Calculated properties

When the (11-20) ScRhZrRuTe2 surface in #160 is calculated with r2SCAN meta-GGA (remark: on (11−20), C next to Ru and Zr, H to Ru and Sc), the r2SCAN energy of CH4 fragments coadsorbed on neighboring sites is -0.42 eV. We ran r2SCAN meta-GGA on KTlIn2Ta3WO12 in #2 and found that its cell volume per atom is 14.8 Å3/atom. We ran HSE06, as a correction to r²SCAN on the (100) ScAlO3 surface in #62 and found that its EA (HSE06) is 1.69 eV and its HSE06 ionisation potential (IP) is 8.35 eV. When BaCu in #194 is calculated with r2SCAN meta-GGA, the computed electronic band gap is 0.00 eV. We ran HSE06 hybrid DFT on Ba5Ta4O15 in #166 and found that its E_form is -3.08 eV atom⁻¹. We ran HSE06 hybrid DFT on Na4SiO4 in P-421c and found that its computed Eg^dir is 5.10 eV. When the (111) Sr4Ti3GeO12 surface in #128 is calculated with r2SCAN meta-GGA, the surface energy is 1.33 J/m². We ran HSE06 hybrid DFT on Y3NbO7 in #20 and found that its computed electronic band gap is 4.52 eV.